Within r2SCAN, BaCu3Al2 (space group Cmcm) is found to have a ΔEf of -0.21 eV/atom.
NiRhBi4 (space group P2/m) was studied in r²SCAN+rVV10, where its calculated density equals 11.46 g cm⁻³, its energy relative to competing phases equals 12 meV/atom, its cohesive energy of the solid equals 3.59 eV/atom and its Fermi-level density of states equals 0.38 per eV per atom.
Within r2SCAN, layered LiCoO2 is found to have a calculated density of 5.12 g cm⁻³, an energy relative to competing phases of -52 meV/atom and a cohesive energy of the solid of 4.75 eV/atom. When it is measured, the density is 5.05 g/cm³ (layered rhombohedral).
Within r2SCAN, the (10-3) facet of Be2GaSi2N5 (space group P21) is found to have an E_surf of 2.16 J/m^2.